HSE06 gives a Pb atom occupying an Al lattice site (Pb_Al) (next to 6 Al and 8 Fe) in Al₃NiFe₂ (P4/mmm) (1 in 12) (remark: doubtful) a net spin magnetisation per cell of 3.378 μB.
r²SCAN predicts that a Rh atom occupying a Si lattice site (Rh_Si) in beta-Y₂Si₂O₇ (1 in 6) has a net spin magnetisation per cell of 1 μB and a largest on-site spin moment of 0.498 μB.
LDA+U gives a Bi atom occupying a S lattice site (Bi_S) in CuMgKS₂ (P1̄) (1 in 12) a net spin magnetisation per cell of 1.001 μB and a largest on-site spin moment of 0.341 μB.
PBEsol+D3(BJ) gives an Au atom occupying a Zn lattice site (Au_Zn) in ZnLa₂BaO₅ (I4/mcm) (1 in 4) a net spin magnetisation per cell of 1 μB and a largest on-site spin moment of 0.308 μB.